Rb2NaLiCa4I12 [P21/c] was studied in r²SCAN+rVV10, where its theoretical density equals 3.93 g/cm3, its formation energy with respect to competing phases equals 17 meV per atom and its cohesive energy (E_coh) equals 3.27 eV atom⁻¹. rhombohedral Sn4As3 [R-3m] was studied in r²SCAN+rVV10, where its rigidity modulus equals 37 GPa and its tensile modulus equals 91 GPa. Within r²SCAN+rVV10, tetragonal MoOF4 [I4] is found to have a theoretical density of 3.94 g/cm3, a formation energy with respect to competing phases of -36 meV per atom and a cohesive energy (E_coh) of 4.70 eV atom⁻¹. A (11-20) slab of 3R-NbS2 was studied in r²SCAN+rVV10, where its E_surf equals 1.4 J m⁻². Within HSE06, rhombohedral BaIrF6 [R-3] is found to have a calculated E_gap of 2.2 eV. Within r²SCAN+rVV10, cubic LiRuGaSn [F-43m] is found to have a magnetic moment per atom of 0.0 Bohr magnetons per atom. tetragonal ZrVGe [P4/nmm] was studied in r2SCAN, where its rigidity modulus equals 82 GPa and its tensile modulus equals 206 GPa. Within r2SCAN, a (112) slab of orthorhombic Al5Mo7N14 [Cmcm] is found to have an E_surf of 2.5 J m⁻². Within r2SCAN, CaSnO3 [R-3] is found to have a theoretical density of 5.14 g/cm3, a formation energy with respect to competing phases of 13 meV per atom and a cohesive energy (E_coh) of 5.26 eV atom⁻¹. Experimentally, CaSnO3 (perovskite type, Pnma) has a density of 5.572 g/cm³ (X-ray cell volume). Within r2SCAN, orthorhombic Cm3NbO7 [C2221] is found to have a bulk modulus B of 138 GPa. trigonal Bi3Mg2Br4 [P3] was studied in HSE06, where its calculated E_gap equals 0.3 eV. Within r2SCAN, a (001) slab of tetragonal Sr11Pb4Ti10O35 [I4] is found to have an E_surf of 0.5 J m⁻². tetragonal Ta8Nb8InSe6S [P4mm] was studied in r²SCAN+rVV10, where its calculated E_gap equals 0.0 eV. PbCu6MnW8O32 [C2] was studied in r²SCAN+U, where its bulk modulus B equals 134 GPa. hexagonal PaNi5 [P6/mmm] was studied in r2SCAN, where its charge-current spin polarization Pj (majority spin positive) equals -17 %, its minimum plasma frequency over all directions equals 2.91 eV, its maximum directional plasma frequency ωp,max equals 3.71 eV, its resistivity–mean free path product equals 11.8 10⁻¹⁶ Ω m², its product of bulk resistivity and mean free path along the most favourable axis equals 9.0 10⁻¹⁶ Ω m² and its ρλ along the worst axis equals 13.9 10⁻¹⁶ Ω m². Within r²SCAN+rVV10, trigonal La7Ni4Sb3Te6 [P31m] is found to have a volume per atom of 32 Å³ per atom.